With r2SCAN, we obtain for Zn2SeTe in P-4m2 an E_f of -0.69 eV per atom. With r2SCAN, we obtain for TaW3S4Se4 in P3m1 (remark: doubtful: it includes the strain energy of another functional's geometry) an E_f of -0.82 eV per atom. Calculations on In3P2As in Cc with PBEsol+D3(BJ) (remark: doubtful: it includes the strain energy of another functional's geometry) yield an E_f of -0.13 eV per atom. Calculations on GeSi3C3Sn in P3m1 with rev-vdW-DF2 yield an E_f of -0.01 eV per atom.